transition-state theory on r2SCAN+rVV10 predicts that a single W adatom on one layer of pseudomorphic Rh on Ru(0001) (remark: not checked against measurements; the added element's arrangement is assumed) has a single-path hopping rate in the most favourable direction at 25 °C of 460 s⁻¹, a single-path hopping rate in the most favourable direction at 100 °C of 43000 s⁻¹, a single-path hopping rate in the most favourable direction at 250 °C of 7.5e+06 s⁻¹ and a single-path hopping rate in the most favourable direction at 400 °C of 1.3e+08 s⁻¹.

RPBE gives Ta in the symmetric tilt Σ3(112)/[1-10] GB of fcc Cu (one solute atom per 0.63 nm²) (remark: only its sign in r2SCAN was checked against measurements) a ΔW_sep per solute atom (Rice-Wang), solute at the most stable site of either fracture surface, negative for embrittlement of 0.11 eV.

r2SCAN on r2SCAN+rVV10 geometries gives a free-standing (100) film of 8 cation layers cut from tetragonal (P42/nmc) HfO2 (indexed on a 3.6 × 3.6 × 5.2 Å cell, with 3 HCl taken up on each face per 37 Å² cell) (remark: not checked against measurements; some molecules are loosely bound and turn easily; sensitive to the arrangement of H) a vacuum-level difference ΔE_vac between the two sides (absolute value) of 0.00 eV.

ωB97M-V//ωB97X-D3(BJ) gives gaseous CoO⁺ (cation of: cobalt monoxide) a spin multiplicity of the ground state of 5.

r²SCAN predicts that an In atom (bonded to 5 O; to 6 O without the defect; 3.34 Å from the defect) at an O vacancy holding one H (charge -1; as H on metal; the missing O was bonded to 3 In and 1 Ga; nearest metals In at 1.8 Å, In at 2.4 Å, Ga at 2.6 Å, In at 3.5 Å and In at 3.6 Å) in non-crystalline In–Ga–Zn oxide with [In]:[Ga]:[Zn] = 2:1:1 (remark: such values missed their lab check, which had only other elements; a learned potential made the glass; it may ionize in a larger cell; metals trap two of the electrons, and in HSE06 such forms are almost never as stable as charge +1; includes a lasting rearrangement of the glass; the sign means little, as η is near 1) has a QCC C_Q for In-115 of 261 MHz and an asymmetry parameter η of the electric field gradient tensor of 0.94.

r2SCAN+rVV10 predicts that the reaction P-O + HF → P-F + H-O of one molecule with one P-O bond in borophosphosilicate glass with three B and two P to 14 Si (modelled as Si28B6P4O75) (at one 1.56 Å bond picked as typical, with the attacked P bonded to 4 O, and the leaving O to 1 P and 1 Si at an angle of 134° to the bond) (remark: the glass is a bond-switching model) has a zero-point energy correction to the pre-reaction complex energy (relative to the free gas and the empty glass) of 0.07 eV and a zero-point energy correction to the reaction energy (relative to the free gas and the empty glass) of 0.11 eV.

ωB97M-V//PBE0-D3(BJ) gives the gas-phase reaction Mg(thd)2 + NH3 → Mg(NH2)(thd) + Hthd (thd: 2,2,6,6-tetramethyl-3,5-heptanedionato) (remark: not checked against measurements) a molar enthalpy of reaction, Δ_rH_m, at 298 K of 195.0 kJ mol⁻¹, a G(products) − G(reactants) at 298 K and 1 bar of 176 kJ mol⁻¹, a G(products) − G(reactants) at 500 K and 1 bar of 161 kJ mol⁻¹ and a G(products) − G(reactants) at 700 K and 1 bar of 146 kJ mol⁻¹.

ωB97M-V without VV10//ωB97X-D3(BJ) gives gaseous InCl2Br (name: bromodichloroindium) (remark: not checked against measurements) a mean static electronic polarizability ⟨α⟩ of 12.6 Å³.

r2SCAN + transition-state theory with r2SCAN vibrations predicts that ZrSi2 in #63 (0.2 at.% excess Si) (remark: this method missed its lab check on diffusion in compounds; a lower path may exist) has an activation energy for net-transport (not tracer) diffusion of Zr along the a axis at 300 °C of 2.90 eV, a lg D of Zr parallel to a at 100 °C, mass-transport diffusivity rather than tracer diffusivity, D in cm² s⁻¹ of -45.1, a lg D of Zr parallel to a at 300 °C, mass-transport diffusivity rather than tracer diffusivity, D in cm² s⁻¹ of -31.4, a lg D of Zr parallel to a at 400 °C, mass-transport diffusivity rather than tracer diffusivity, D in cm² s⁻¹ of -27.7, a D0 of Zr along the a axis for net transport (not tracer diffusion) of 1e-06 cm²/s and an activation volume ΔV* of the net-transport diffusion coefficient of Zr along a (not the tracer coefficient) of -0.10 atomic volumes.

r2SCAN+rVV10 gives the nonpolar orthorhombic Pbcn polymorph of HfO2 in which Ta occupies 12.5% of the metal positions and N occupies 6.25% of the anion positions (stress-free, one quasi-random Hf28Ta4O60N4 cell) a cell volume per cation of 36.17 Å³.

r²SCAN gives Ti_Ta in bcc Ta (remark: the same calculation in PBEsol missed its lab check) a defect relaxation volume of -1.0 Å³, a dE_f/dε for biaxial strain in the (110) plane, tension positive of 12 meV/% and a strain coefficient of the formation energy for uniaxial stress along [100], tension positive of 3 meV/%.

r2SCAN+rVV10 gives the etch step (*N)2(*NH)Si(NH2) + HF(g) → (*N)2(*NH)SiF + NH3(g) (HF replacing NH2) on amorphous Si3N4 slab bearing 4.3 NH2 and 4.3 NH per square nanometer of surface (at the Si that starts bonded to N at 1.71, N at 1.71, N at 1.81 and N at 1.85 Å, whose 1.71 Å bond breaks, 1.16 nm² cell) (remark: one patch of a glass that a learned potential made; one site of one small amorphous model; the surface is metastable, as it has a lower form) an E_HOMO − E_vac of the slab before reaction of -4.52 eV and an energy of the lowest unoccupied state of the initial slab, referenced to vacuum of -0.78 eV.